Simulation summary

PdPt5 (space group C2/m) (at 2.5 GPa) was studied in PBEsol, where its atomic volume equals 14.8 Å^3/atom. Within PBEsol, scheelite-type SrZnF4 is found to have a calculated minimum direct band gap of 5.094 eV. Ag2Sb2MnSe6 (space group C2/m) was studied in MS0, where its total magnetic moment per atom equals 0.38 μB per atom. Pb3Be3S2Se4 (space group Cm) (+1.5% uniaxial strain along [010]) was studied in LDA (VWN) (remark: doubtful), where its me* equals 0.86 m0. Within mBEEF, SiN2 (space group Pa-3) (+2.4% uniaxial strain along [001], other dimensions held) is found to have a strain energy per atom of 8.638 meV atom⁻¹ and a uniaxial stress (tension positive) of 16.42 GPa. Within rev-vdW-DF2, Y2S2Se (space group R-3m) (on the lattice of Bi2S2Se) is found to have a G_VRH of 13.52 GPa, a Hill-averaged Young's modulus of 34.24 GPa, an elastic stiffness coefficient c11 of 88.10 GPa, an elastic stiffness coefficient c12 of 23.62 GPa and an elastic stiffness coefficient c13 of 6.72 GPa. Within WC, Sc5SeS4 (space group R-3m) is found to have an electronic DOS in a window of about ±0.2 eV centered on the Fermi energy of 0.577 states/eV per atom. ordered CaGe2Se1.5S1.5 (space group P2/m) was studied in r²SCAN (remark: doubtful), where its mean clamped-ion dielectric constant equals 12.72 and its mean long-wavelength refractive index equals 3.567. Within r²SCAN, SrLaVO4 (space group Fmm2) is found to have a D_calc of 6.026 g/cc, an average nearest-neighbor distance ⟨dNN⟩ of 2.113 Å, a cell parameter a of 5.469 Å, a b-axis lattice constant of 5.471 Å, a lattice parameter c of 12.58 Å and a minimum V–neighbor distance d_min of 1.936 Å. TaNiSi3 (space group Cmmm) (on the lattice of HfNiSi3) was studied in r²SCAN+rVV10, where its calculated band gap equals 0.00 eV. Mg3P2O8 (space group Cmce) was studied in B3PW91, where its calculated minimum direct band gap equals 7.772 eV. Within SCAN+rVV10, ScPt5In2 (space group I4/mmm) is found to have an electronic DOS in a window of about ±0.2 eV centered on the Fermi energy of 0.321 states/eV per atom. Within PBEsol, lanthanum yttrium oxide (LaYO3) (space group Imma) (-2% biaxial strain in the (100) plane) is found to have a strain energy per atom of 11.09 meV atom⁻¹ and an average in-plane normal stress (+ tensile, − compressive) of -5.819 GPa. ordered MgS0.5Se0.5 (space group P3m1) was studied in r²SCANh, where its calculated band gap equals 4.09 eV. LiNbRuSi (space group F-43m) was studied in GAM (remark: doubtful: the gap is so narrow that the bands may be inverted), where its me* equals 0.35 m0. Within mBEEF, Ru3Pt5 (space group Cmmm) (remark: doubtful: it includes the strain energy of another functional's geometry) is found to have a heat of formation of 0.04 eV atom⁻¹.